DFT results

## near-interfacial H_i defect in an a-HfO2/a-SiO2 stack, 0.1 Å into the amorphous HfO2 from interface 1, bonded to 1 O at charge +1, bonded to 1 Si at charge -1, Fermi level at the VBM of amorphous HfO2, against H2 molecules
HSE06 results
remark: one site in one model; includes a wider rearrangement of the stack; not converged with the cell's size; not checked against measurements
ΔHf (q = -1): 4.30 eV